Computed values

NbS3 (P21/c), Se on S's site, site 4e at 0.38 0.16 0.59, in the growth that favours it most
functional: r2SCAN+rVV10 with HSE06 band edges
formation energy with Fermi level at valence band top (charge +2): 0.33 eV
formation energy with Fermi level at valence band top (charge 0): 0.19 eV

hexagonal AcCl<sub>3</sub> (P6<sub>3</sub>/m), missing actinium atom
functional: r2SCAN+rVV10 with HSE06 band edges
remark: further charges may be stable
transition level above valence band (+3/+2): 0.41 eV
transition level below conduction band (+3/+2): 5.96 eV
transition level above valence band (+2/+1): 0.53 eV
transition level below conduction band (+2/+1): 5.84 eV
transition level above valence band (+1/-1): 1.36 eV
transition level below conduction band (+1/-1): 5.01 eV

orthorhombic inverse perovskite Sr<sub>3</sub>SiO, nitrogen-for-oxygen substitution
functional: r2SCAN+rVV10 with HSE06 band edges
transition level above valence band (0/-1): 0.01 eV
transition level below conduction band (0/-1): 0.70 eV

monoclinic Ta<sub>2</sub>MoO<sub>6</sub> (C2/m), (1 1 0)-oriented surface, O-terminated, with O and Ta beneath, from the bulk band edges
functional: DFT-r2SCAN
electron affinity: 3.64 eV

defect chalcopyrite CdAl<sub>2</sub>Te<sub>4</sub>, missing tellurium atom
functional: r2SCAN+rVV10 with HSE06 band edges
zero phonon line (hole capture at charge -1): 1.50 eV
relaxation energy (hole capture at charge -1): 0.40 eV
emission peak if radiative (hole capture at charge -1): 1.10 eV
emission width at 300 K (hole capture at charge -1): 0.35 eV

4H-SiC, gallium-gallium pair (Ga<sub>Si</sub>–Ga<sub>Si</sub>)
functional: DFT-HSE06
remark: shallow levels aren't counted
highest stable charge: 0 e
lowest stable charge: -2 e

lammerite (Cu3(AsO4)2) (P21/c), neutral O vacancy, site 4e at 0.04 0.18 0.41, O-rich
functional: DFT-r2SCAN
unrelaxed formation energy: 2.58 eV
change of net moment: 0.0 μB

La3CuSiS7 (P63), Mg on La's site
functional: DFT-HSE06
remark: further charges may be stable
transition level above valence band (+1/-1): 0.50 eV
transition level below conduction band (+1/-1): 2.17 eV

SbSiTe3 (R-3, rhombohedral), small hole polaron
functional: r2SCAN+rVV10
remark: no self-trapped carrier was found
trapping energy: 0.00 eV

diamond cubic Si (Fd-3m), interstitial N next to interstitial O
functional: DFT-r2SCAN
binding energy (positive if they attract) (N_i(+1) + O_i(0) → N_i–O_i(+1)): 1.86 eV
binding energy (positive if they attract) (N_i(-1) + O_i(0) → N_i–O_i(-1)): 1.14 eV

Sr2ZnP2 (Cmc21), C on P's site, site 4a at 0 0.17 0.72, in the growth that favours it most
functional: r2SCAN+rVV10 with HSE06 band edges
formation energy with Fermi level at valence band top (charge 0): 2.69 eV
formation energy with Fermi level at valence band top (charge -1): 3.11 eV

orthorhombic Ta<sub>2</sub>As (Pnnm), (1 0 0)-oriented surface, terminated by half a layer of As, with TaAs beneath
functional: DFT-r2SCAN
work function: 4.39 eV